At the PBEsol level, Ti2Fe2Rh2SiAl in P-4m2 (on the lattice of Ti2Fe2Rh2GaAl) shows a magnetic moment of 0.1 μB/atom.
At the PET-OMAD-S (machine-learned potential) level, Pb2CdSn3S6 in #12 (-3% [100] uniaxial strain, lateral dimensions fixed) shows an energy relative to the unstrained cell of 8.814 meV/atom and a uniaxial stress, positive in tension of -4.209 GPa.